a Σ27(552) grain boundary in Mo | r2SCAN (VASP, on a learned potential's structure, cutoff ev: 450, mesh ang: 32, semicore: True) | boundary energy 2.263 J/m²